Simulation summary

| formula | symmetry | functional | calculated band gap [eV] |
|---|---|---|---|
| SrSiF | R-3m, no. 166 | hybrid DFT (HSE06) | 1.51 |
| PuMgNi2As2 | P-3m1, no. 164 | hybrid DFT (HSE06) | 0.00 |
| CsSrMoF6 | Imma, no. 74 | hybrid DFT (HSE06) | 3.68 |
| AmTiSiO5 | Cc, no. 9 | hybrid DFT (HSE06) | 1.07 |